Computed values

Compound, System, Theory, Remark, Energy of the heaped or upright form less the flat-lying form [eV]
Mn_3/TiN(100) (clean surface), unreacted with the surface, RPBE, the same calculation in r2SCAN+rVV10 missed its lab check; its magnetic state differs between methods, -0.17
"a 6-atom Au cluster on bare θ-TaN(0001), ending in Ta", unreacted with the surface, DFT-PBEsol, "the same calculation in r2SCAN+rVV10 missed its lab check; a larger cell may hold a lower, longer shape", 1.23
supported Al_6 cluster on a single layer of MoS2, unreacted with the surface, DFT-PBEsol, "the same calculation in r2SCAN+rVV10 missed its lab check; a larger cell may hold a lower, longer shape", -0.76
Sb_6 cluster adsorbed on the α-cristobalite SiO2(101) surface at a coverage of 4.9 single silanols/nm², unreacted with the surface, rev-vdW-DF2, the same calculation in r2SCAN+rVV10 missed its lab check; the flat form isn't level, -1.73
Cu_6/GaN(10-10) (clean surface), unreacted with the surface, r2SCAN+rVV10, this method missed its lab check, 0.07
Mo_2 cluster on fluorinated α-Al2O3(0001) (15.3 bridging F/nm²), unreacted with the surface, HSE06+D3(BJ)//r2SCAN+rVV10, the same calculation in r2SCAN+rVV10 missed its lab check, 0.03
Cu_5 adsorbed on Si(100)-(2×1) with every dimer terminated as NH2–Si–Si–H and all NH2 ends on the same side of the row, unreacted with the surface, rev-vdW-DF2, the same calculation in r2SCAN+rVV10 missed its lab check; an atom lies within the surface; may include a change of the surface itself; rests on an intact structure that is metastable against reacting with the surface, -0.18